Calculated properties

[r²SCAN] V2CuZn (Pmma): permittivity at 633 nm (ε1) = -0.64, permittivity at 633 nm (ε2) = 20
[r2SCAN + SOC] Li2BaMg(PO4)2 (P-3): valence spin splitting = 0.00 meV, valence spin splitting coefficient α = 0.00 eV Å, conduction spin splitting = 0.00 meV, conduction spin splitting coefficient α = 0.00 eV Å